Calculated properties

According to DFT (r2SCAN), orthorhombic SnGe (space group Imm2, #44) (+2% biaxial strain in the (010) plane) has a distance from Ge to its farthest first-shell neighbor of 2.684 angstrom and a relative change in the (010) interplanar spacing of -1.335 %.

At the DFT (PBE) level, monoclinic Pt2PdNiGe4 (space group Pm, #6) (at 4.5 GPa) shows a distance from Ge to its farthest first-shell neighbor of 2.890 angstrom and a ΔV/V of -3.027 %.

According to DFT (PBEsol), orthorhombic nickel germanide (space group Pnma, #62) (+1.6% uniaxial strain along [100]) has a distance from Ge to its farthest first-shell neighbor of 2.486 angstrom and a mean transverse normal strain of -0.584 %.

According to DFT (PBEsol), orthorhombic TiTaGe2 (space group Pmm2, #25) (-1% biaxial strain in the (100) plane) has a distance from Ge to its farthest first-shell neighbor of 3.028 angstrom and a relative change in the (100) interplanar spacing of 1.392 %.

According to DFT (r2SCAN), orthorhombic Ti2NbGe6 (space group C222, #21) (-1% biaxial strain in the (010) plane) has a distance from Ge to its farthest first-shell neighbor of 2.881 angstrom and a relative change in the (010) interplanar spacing of 0.437 %.

At the rev-vdW-DF2 level, monoclinic Ge4SSe3 (space group Pm, #6) (+1% biaxial strain in the (001) plane) shows a distance from Ge to its farthest first-shell neighbor of 2.610 angstrom and a relative change in the (001) interplanar spacing of -0.413 %.

According to DFT (PBE), monoclinic PdPt3Ge4 (space group Pm, #6) (+1.5% biaxial strain in the (010) plane) has a distance from Ge to its farthest first-shell neighbor of 2.720 angstrom and a relative change in the (010) interplanar spacing of -1.840 %.

According to DFT (PBE), monoclinic SnGeO4 (space group P2_1/c, #14) (-0.75% biaxial strain in the (100) plane) has a distance from Ge to its farthest first-shell neighbor of 1.971 angstrom and a relative change in the (100) interplanar spacing of 0.529 %.

At the DFT (PBE) level, monoclinic Ge3Si7 (space group Cm, #8) (-0.8% uniaxial strain along [010]) shows a distance from Ge to its farthest first-shell neighbor of 2.453 angstrom and a mean transverse normal strain of 0.154 %.

According to DFT (PBE), orthorhombic TiCr2Ge6 (space group C222, #21) (-1.5% biaxial strain in the (001) plane) has a distance from Ge to its farthest first-shell neighbor of 2.750 angstrom and a relative change in the (001) interplanar spacing of 0.670 %.

According to DFT (r2SCAN), monoclinic Sn2Ge2SeTe3 (space group Cm, #8) (+0.75% uniaxial strain along [001]) has a distance from Ge to its farthest first-shell neighbor of 3.417 angstrom.

According to DFT (r2SCAN), orthorhombic GeSiO4 (space group Imm2, #44) (at 2.5 GPa) has a distance from Ge to its farthest first-shell neighbor of 1.734 angstrom and a ΔV/V of -6.283 %.

At the DFT (PBEsol) level, Ni3GeSi2 (space group P21/m) (-1% biaxial strain in the (001) plane) shows a distance from Ge to its farthest first-shell neighbor of 2.709 angstrom and a relative change in the (001) interplanar spacing of 1.062 %.

At the DFT (PBEsol) level, monoclinic PtPdNi2Ge4 (space group Pm, #6) (+2.4% biaxial strain in the (001) plane) shows a distance from Ge to its farthest first-shell neighbor of 2.987 angstrom and a relative change in the (001) interplanar spacing of -2.490 %.

According to DFT (PBEsol), Pt3Ge (space group C2/m) (at 6 GPa) has a distance from Ge to its farthest first-shell neighbor of 2.568 angstrom and a ΔV/V of -2.381 %.

At the DFT (PBEsol) level, monoclinic IrNi3GeSi3 (space group Pm, #6) (+1.5% biaxial strain in the (001) plane) shows a distance from Ge to its farthest first-shell neighbor of 2.792 angstrom and a relative change in the (001) interplanar spacing of -1.519 %.

At the DFT (PBEsol) level, orthorhombic Zr2WGe6 (space group C222, #21) shows a distance from Ge to its farthest first-shell neighbor of 2.956 angstrom.

At the DFT (r2SCAN) level, Na2GeO3 (space group Cmc21) (at 15 GPa) shows a distance from Ge to its farthest first-shell neighbor of 1.814 angstrom and a ΔV/V of -15.93 %.

At the DFT (r2SCAN) level, monoclinic PdPtGeSi (space group Pm, #6) (-3.6% uniaxial strain along [001]) shows a distance from Ge to its farthest first-shell neighbor of 2.916 angstrom and a mean transverse normal strain of 1.271 %.

According to rev-vdW-DF2, orthorhombic SnGeTe2 (space group Pmn2_1, #31) has a distance from Ge to its farthest first-shell neighbor of 2.837 angstrom.

According to DFT (PBEsol), HfTiGeSi3 (space group C2) (+1% uniaxial strain along [100]) has a distance from Ge to its farthest first-shell neighbor of 3.309 angstrom and a mean transverse normal strain of -0.169 %.

According to DFT (PBEsol), monoclinic PbGeCSi (space group Pm, #6) (+1.5% biaxial strain in the (001) plane) has a distance from Ge to its farthest first-shell neighbor of 2.501 angstrom and a relative change in the (001) interplanar spacing of -0.554 %.

At the DFT-LDA level, orthorhombic MnFe3Ge8 (space group C222, #21) (+1% uniaxial strain along [010]) shows a distance from Ge to its farthest first-shell neighbor of 3.100 angstrom and a mean transverse normal strain of -0.216 %.

According to DFT (PBEsol), monoclinic Ir2Ni2SiGe3 (space group Pm, #6) (+2% biaxial strain in the (001) plane) has a distance from Ge to its farthest first-shell neighbor of 2.897 angstrom and a relative change in the (001) interplanar spacing of -2.094 %.